* Ta5Ru intermetallic, (010)-cut slab, t_film ≈ 14 Å, surface ∥ parent {110}_cubic, outermost Ta → Hf: PBEsol mean nearest-neighbour (NN) spacing 2.764 Å, vertical distance between the top and bottom atoms 11.63 Å, substituent–host nearest-neighbor distance in the film 2.730 Å
* Hf4FePt intermetallic (#124), (1 0 1)-oriented surface, film 4.2 angstroms in thickness: r2SCAN mean nearest-neighbour (NN) spacing 2.494 Å, extent of the slab's atomic coordinates along the surface normal 2.562 Å, shortest nearest-neighbor distance 2.355 Å
* hafnium zirconium nitride (Hf3Zr2N4) (#12), (1 1 0)-oriented surface, film 9.0 angstroms in thickness: r2SCAN mean nearest-neighbour (NN) spacing 2.136 Å, extent of the slab's atomic coordinates along the surface normal 8.315 Å, shortest nearest-neighbor distance 1.991 Å
* Pd2In (Pnma), (100) surface, 5.6 Å film: r2SCAN mean nearest-neighbour (NN) spacing 2.707 Å, extent of the slab's atomic coordinates along the surface normal 4.271 Å, shortest nearest-neighbor distance 2.659 Å
* indium palladium antimonide (InPd4Sb3), (010)-cut slab, roughly 11 angstroms thick, using the ordered phase's crystallographic axes, outermost antimony atoms replaced by arsenic: PBEsol mean nearest-neighbour (NN) spacing 2.588 Å, vertical distance between the top and bottom atoms 10.19 Å, substituent–host nearest-neighbor distance in the film 2.382 Å
* zirconium copper arsenide (Zr6CuAs2) (#189), (10-10)-oriented surface, film 19.2 angstroms in thickness: r2SCAN mean nearest-neighbour (NN) spacing 2.740 Å, extent of the slab's atomic coordinates along the surface normal 17.61 Å, shortest nearest-neighbor distance 2.593 Å
* Y4Au5In intermetallic (#123), (1 1 0)-oriented surface, film 5.0 angstroms in thickness: r2SCAN mean nearest-neighbour (NN) spacing 2.890 Å, extent of the slab's atomic coordinates along the surface normal 3.122 Å, shortest nearest-neighbor distance 2.872 Å
* Np2Rh2In intermetallic (#127), (1 0 0)-oriented surface, film 3.7 angstroms in thickness: PBEsol mean nearest-neighbour (NN) spacing 2.605 Å, extent of the slab's atomic coordinates along the surface normal 2.621 Å, shortest nearest-neighbor distance 2.585 Å